Task: estimate the r²SCAN+U result for monoclinic Ba3Mn2RuO9 [C2/m].
Answer: magnetic moment 0.00 Bohr magnetons per atom